Calculated properties

| compound | symmetry | case | functional | remark | result |
|---|---|---|---|---|---|
| Zn2Ag5Ca2 | P4/mmm | gold substituting for zinc (Au_Zn), 1-in-8 replacement | DFT (PBEsol) | - | energy of substitution -0.43 eV |
| Al4SrBa | F-43m | lanthanum substituting for strontium (La_Sr), 1-in-4 replacement | DFT (PBEsol) | - | average DOS within approximately ±0.4 eV of the Fermi level 0.502 states/eV per atom |
| RbHS | Cmcm | neutral Rb vacancy, 24-atom cell | r2SCAN meta-GGA | - | average outward movement of the atoms coordinating the defect site -0.200 Å; maximum change in position of a host atom 0.743 Å |
| RuNb2 | I4/mmm | neutral niobium vacancy defect (Vac_Nb), 27-atom supercell | HSE06 hybrid DFT | doubtful | average DOS within approximately ±0.4 eV of the Fermi level 0.467 states/eV per atom |
| GaInAsSb(110) | P222_1 | film thickness 4.3 Å | PET-MAD-S 1.6 (machine-learned potential) | - | γ_surf 0.41 J/m² |
| SnNa2I2Cl2 | Cmmm | - | DFT (PBEsol) | - | average distance from Cl to its 4 nearest neighbors 2.934 Å |
| Zn3Cd2O5 | R-3m | indium substituting for cadmium (In_Cd), 1-in-8 replacement | r2SCAN meta-GGA | - | energy of substitution -0.15 eV |
| NiW2B2(010) | Immm | film thickness 4.5 Å | r2SCAN meta-GGA | - | ⟨d_NN⟩ 1.995 Å; film thickness (nucleus to nucleus) 3.546 Å; separation of the closest pair of atoms 1.783 Å |